At the r2SCAN level, non-crystalline HfO2–La2O3–MgO (62.8 mol% HfO2, 16.3 mol% La2O3, 20.9 mol% MgO) (remark: a learned potential made the glass) shows a dielectric constant κ (static) of 20.032.
At the r2SCAN+rVV10 level, amorphous Ge38As28Se34 (remark: a learned potential made the glass) shows an electronic contribution to the dielectric constant of 13.6 and a static dielectric constant κ of 20.6.
According to r2SCAN+rVV10, amorphous Hf48Si25Zr17Al10 oxide (remark: a learned potential made the glass) has an average Al Born effective charge Z* of 3.02 e, an average Hf Born effective charge Z* of 4.76 e, an average O Born effective charge Z* of -2.21 e, an average Si Born effective charge Z* of 3.52 e and an average Zr Born effective charge Z* of 4.88 e.
According to r2SCAN+rVV10, non-crystalline HfO2–Y2O3–La2O3–Al2O3 (64.9 mol% HfO2, 16.9 mol% Y2O3, 12.2 mol% La2O3, 6.1 mol% Al2O3) (remark: a learned potential made the glass) has a mass density of 7.390 g/cc, an E-modulus of 121.546 GPa, an average number of nearest neighbors per cation of 6.359, an average bond length d_avg of 2.214 angstrom and a formation energy of -3.737 eV atom⁻¹.
According to r2SCAN+rVV10, non-crystalline SiO2–CaO (69 mol% SiO2, 31 mol% CaO) (remark: a learned potential made the glass; this method failed its lab check; its conductivities tend to be low) has a κ_AF at 600 K of 0.962 W/m-K.
At the r2SCAN+D3 level, non-crystalline As54Te12Se34 (at.%) (remark: a learned potential made the glass) shows a formation energy of 0.037 eV atom⁻¹.
At the r2SCAN+rVV10 level, amorphous Ge18S58Se24 (remark: a learned potential made the glass; this method failed its lab check; its conductivities tend to be low) shows a κ_AF at 600 K of 0.146 W/m-K.
According to r2SCAN+rVV10, amorphous Ge37Si31Te32 (remark: a learned potential made the glass) has a mass density of 4.682 g/cc, an E-modulus of 49.579 GPa, a mean coordination of 3.373, an average bond length d_avg of 2.517 angstrom and a formation energy of 0.109 eV atom⁻¹.
According to HSE06, amorphous As35Sb14Se51 (remark: a learned potential made the glass) has a computed electronic band gap ignoring tail states of 2.010 eV.
According to HSE06, substitutional strontium on the silicon site in non-crystalline O66.67Si33.33 (remark: this method missed its lab check; a learned potential made the glass; HSE06 spreads holes too much in silica) has a SD of vertical charge transition level from E_VBM across defect sites (q: -1 → 0) of 0.15 eV, a SD of vertical charge transition level from E_VBM across defect sites (q: -1 → -2) of 0.51 eV and a SD of vertical charge transition level from E_VBM across defect sites (q: -2 → -1) of 0.32 eV.
According to r2SCAN, amorphous Si69Sr19Sc12 oxynitride with 18% N (remark: a learned potential made the glass) has a formation energy of -2.709 eV atom⁻¹.
According to r2SCAN+rVV10, non-crystalline In2O3–SiO2–WO3 (33.3 mol% In2O3, 40 mol% SiO2, 26.7 mol% WO3) (remark: a learned potential made the glass) has a phonon heat capacity C_v(100 K) in the harmonic approximation of 0.173 J/(g K), a phonon heat capacity C_v(150 K) in the harmonic approximation of 0.250 J/(g K), a phonon heat capacity C_v(200 K) in the harmonic approximation of 0.309 J/(g K), a phonon heat capacity C_v(250 K) in the harmonic approximation of 0.354 J/(g K), a phonon heat capacity C_v(300 K) in the harmonic approximation of 0.390 J/(g K) and a phonon heat capacity C_v(400 K) in the harmonic approximation of 0.440 J/(g K).
At the r2SCAN+rVV10 level, amorphous Ge5S71Se24 (remark: a learned potential made the glass) shows a phonon heat capacity C_v(500 K) in the harmonic approximation of 0.527 J/(g K) and a phonon heat capacity C_v(600 K) in the harmonic approximation of 0.534 J/(g K).
According to HSE06, non-crystalline Ge26Te37Se37 (at.%) (remark: a learned potential made the glass) has a computed electronic band gap ignoring tail states of 1.623 eV.
At the HSE06 level, interstitial Ag in amorphous Nb2O5 (remark: this method missed its lab check; a learned potential made the glass; often inside a band) shows a SD of vertical charge transition level from E_VBM across defect sites (q: +1 → +2) of 0.16 eV.
At the HSE06 level, O vacancy in amorphous Sc2O3 (mean over sites) (remark: this method failed its lab check; a learned potential made the glass) shows an effective electron–electron correlation energy U (charge state +1) of 0.11 eV, an effective electron–electron correlation energy U (charge state 0) of 0.75 eV and an effective electron–electron correlation energy U (charge state -1) of 0.26 eV.